Simulation summary

[GLLB-SC] PbGe3Si2N8 (Pm, No. 6): m_e* = 0.35 m0
[DFT (PBEsol)] ZrPbO3 (I4/m, No. 87): m_e* = 0.40 m0
[DFT (r2SCAN)] β-MgCl2, under biaxial strain of +1.5% in the (0001) plane: m_e* = 0.38 m0
[DFT (PBEsol)] ZrGe2N4 (R3m, No. 160), +1.5% [0001] uniaxial strain: m_e* = 0.14 m0
[revPBE] SiO2 (P6322, No. 182), biaxially strained by +2.4% in the (0001) plane, cell otherwise fixed: m_e* = 1.78 m0 [measured: SiO2 (amorphous): electron mass 0.5 m_e (film, tunnelling effective mass, thermally grown thin oxide, Fowler-Nordheim tunnelling)]
[DFT (r2SCAN)] CdPb6Se7 (R-3m, No. 166) (remark: doubtful): m_e* = 0.15 m0
[WC] Si2COS (Cc, No. 9), -2.4% [010] uniaxial strain (remark: doubtful): m_e* = 0.62 m0
[PBEsol+D3] MgZn3O4 (Pm), +1.5% biaxial strain in the (010) plane: m_e* = 0.20 m0
[WC] ordered Ge0.25Si0.75O2 (Cmmm, No. 65): m_e* = 0.40 m0
[DFT (PBE)] KLiSbNbO6 (R3, No. 146): m_e* = 0.49 m0
[DFT (r2SCAN)] NbLaO4 (P-4m2, No. 115) (remark: doubtful): m_e* = 0.72 m0
[LDA+U] Zn2MgO3 (P3m1, No. 156): m_e* = 0.23 m0